Simulation summary

1. Al(CH3)3I* on Al/Cu-terminated η2-CuAl(001), Miller indices in the b < c < a setting: rev-vdW-DF2 net Bader charge of the adsorbate -0.78 e, work-function difference between the surface with and without the adsorbate, one adsorbate per 1.23 nm² -0.04 eV, highest harmonic vibrational frequency of the adsorbate 3100 cm-1
2. a-In-Ga-O (cation ratio In:Ga = 1:2), Ga atom (bonded to 4 O at 1.83 to 1.86 Å), quenched structure 3, no defects: DFT (r2SCAN) (remark: such values missed their lab check; a learned potential made the glass) ⁷¹Ga NMR quadrupolar coupling parameter C_Q 5.1 MHz, electric-field-gradient (EFG) asymmetry η 0.50
3. Ru (P63/mmc), Ti-N pair (Ti on Ru's site and interstitial N), 96-site supercell, 4.29 Å apart, sharing 1 host neighbour, N beside 6 Ru: DFT (r2SCAN) (remark: not checked against measurements; may not be converged with the k-mesh) binding energy (positive for attraction) -0.010 eV
4. a-In–Ga–Zn–O with cation ratio In:Ga:Zn = 1:2:1, O atom (bonded to 1 In, 1 Ga and 2 Zn; to 1 In, 1 Ga and 1 Zn without the defect; 2.88 Å from the defect) at an O vacancy with one H 3.3 Å away (charge -1; as H on metal; the missing O was bonded to 2 Ga and 1 Zn; the metals nearest to the vacant site are In at 1.5 Å, Ga at 1.8 Å, Zn at 2.1 Å, In at 3.2 Å and Ga at 3.3 Å): LAK on r2SCAN geometries (remark: such values missed their lab check; a learned potential made the glass; metals trap two of the electrons, and in HSE06 such forms are almost never as stable as charge +1) electric quadrupole coupling constant C_Q of the O-17 nucleus -2.35 MHz